DFT results

F2 on unpassivated, bare Ti(0001), coverage 0.84 per nm², reacted: split into 2 × F (on Ti), 1 F-F bond opened; RPBE (remark: the slab's magnetism is unchecked); length of the shortest adsorbate-to-surface F-Ti bond 2.11 angstrom
octafluorocyclobutane adsorbed on bare C54-TiSi2(001), undissociated, 0.64 molecules/nm²; r2SCAN+rVV10 (remark: the thin slab distorts; the surface is metastable, as it has a lower form; at best metastable, as a reacted form is lower in r2SCAN+rVV10); length of the shortest adsorbate-to-surface F-Ti bond 2.40 angstrom; largest change in d(C–F) from the free to the adsorbed molecule 0.030 angstrom
ClF3 on chlorinated rutile TiO2(110) (2.6 terminal Cl and 2.6 bridging Cl per nm²), undissociated, 0.87 molecules/nm²; r2SCAN+rVV10 (remark: at best metastable, as a reacted form is lower in r2SCAN+rVV10); length of the shortest adsorbate-to-surface F-Ti bond 1.97 angstrom; largest change in d(Cl–F) from the free to the adsorbed molecule 0.301 angstrom
atomic F adsorbed on TiN(111), with a full layer of NH in the places of the next N, coverage 1.08 per nm²; rev-vdW-DF2 (remark: an idealized termination; a bond of the surface opens); length of the shortest adsorbate-to-surface F-Ti bond 1.80 angstrom